Simulation summary

ordered BiAl0.5Ga0.5O3 (No. 148), at 15 GPa / DFT (PBE) / computed band-gap energy: 2.5 eV
ordered Si0.5Ge0.25Sn0.25 (No. 115) / DFT-LDA / lowest optical phonon frequency at Γ (imaginary shown as negative): 69.46 cm^-1